Computed values

- AgIn2PSe2 [I-4m2], (100) surface, 6.3 Å film: r2SCAN+SOC (remark: doubtful: it includes the strain energy of another functional's geometry) E_surf 0.57 J/m2
- Mg3Pd4Ta [P4/mmm], (110) face, 4.1 Å film: DFT-r2SCAN E_surf 1.54 J/m2